Calculated properties

crystal & symmetry & system & method & result \\
\hline
orthorhombic Cu₂SiO₃ & Cmc2₁ & temperature: 300 & HSE & lattice thermal conductivity along the most conductive direction at 300 K from the Boltzmann transport equation with HSE06 4.83 W/m·K; HSE06-BTE average κ_lat at 300 K with no isotope scattering 3.58 W/m·K; τ_4ph⁻¹/τ_tot⁻¹ for heat-carrying phonons at T = 300 K (HSE06, Boltzmann equation) 22.1 %; phonon mean free path at 50% cumulative lattice thermal conductivity at 300 K (BTE, HSE06) 6.1 nm; κ_L along a at 300 K (HSE06, BTE) 4.83 W/m·K; bb component of the lattice thermal conductivity tensor at 300 K (BTE with HSE06 force constants) 2.57 W/m·K \\
Gd2S3-type scandium oxide & - & - & HSE & lattice thermal conductivity along the most conductive direction at 300 K from the Boltzmann transport equation with HSE06 9.90 W/m·K \\